the reaction H2* + Cl* → HCl* + H* on Hf/N-terminated HfN(100)
functional: RPBE//rev-vdW-DF2
remark: freeing the products takes more than this barrier; the path's real top is probably higher; probably too high; only an estimate, as no saddle converged; a reactant or product has no intact minimum
activation barrier from the separately adsorbed reactants: 1.91 eV

reaction Rh(EtCp)(chd)* + O* → Rh(chd)* + cyclo[C(CH2CH3)(O)CHCHCHCH]* on Rh(211) precovered with 7.9 O per nm², 1.78 nm² cell, chd: 1,3-cyclohexadiene
functional: r2SCAN+rVV10//rev-vdW-DF2
remark: the same calculation in rev-vdW-DF2 missed its lab check on clean surfaces' barriers; the layer rearranges into a higher form than its reference, and a lower one may exist; an adsorbate's ring lies on the surface, and has nearly left its metal; the surface itself rearranges; DFT didn't follow the whole path; the slab's lower magnetic state isn't used
activation barrier from the separately adsorbed reactants: 1.68 eV

reaction Ir(cod)(Cp)* + O* → Ir(cyclo[CCHCHCHCH])(cod)* + OH* on Ir(211), cod: 1,5-cyclooctadiene
functional: RPBE//rev-vdW-DF2
remark: an adsorbate's ring lies on the surface, and has nearly left its metal; the barrier may be far too high, as the path may not begin at the reactant's lowest pose
activation barrier from the separately adsorbed reactants: 1.79 eV

reaction NH* + O* → OH* + N* on Al-terminated D023-ZrAl3(110)
functional: r2SCAN+rVV10//rev-vdW-DF2
remark: the same calculation in rev-vdW-DF2 missed its lab check
activation barrier from the separately adsorbed reactants: 1.46 eV